Calculated properties

Within r²SCAN+rVV10 with PBEsol's Born charges and ε∞, the 8-formula-unit SrTiO₃ perovskite supercell with 1 Ba substituted for Sr (R3m symmetry, cell clamped at its zero-stress size and shape, pseudocubic a ≤ b ≤ c, single domain, T = 0 K) (remark: this method missed its lab check; functionals disagree over twofold along one direction; functionals disagree on how polar it is; the cell is polar, so this may be a frozen ferroelectric's response; omits the quantum motion that keeps real SrTiO3 non-polar) is found to have a mean static permittivity of 331, a static permittivity along a of 331, a static permittivity along b of 331 and a static permittivity along c of 331.
Within LAK on r²SCAN geometries, a Ga atom (bonded to 5 O; 3.41 Å from the defect) at interstitial H (charge -1; as H on metal; nearest metals Ga at 1.5 Å, Ga at 2.9 Å, Ga at 2.9 Å, Ga at 3.0 Å and Ga at 3.3 Å) in Ga₂O₃ in the amorphous phase (remark: such values missed their lab check; a learned potential made the glass; usually not the lowest form at this charge) is found to have a quadrupole coupling C_Q of ⁷¹Ga of 12.9 MHz.